{"formula": "Ru segregated at the Σ5 (310)[001] symmetric tilt grain boundary in fcc Rh", "case": "X_Rh substitutional at the GB, distance to GB plane 2.9 Å, one X atom per 0.91 nm²", "xc": "r2SCAN", "remark": "this method missed its lab check", "segregation energy relative to a substitutional site in bulk Rh (negative = favorable segregation) [eV]": 0.03}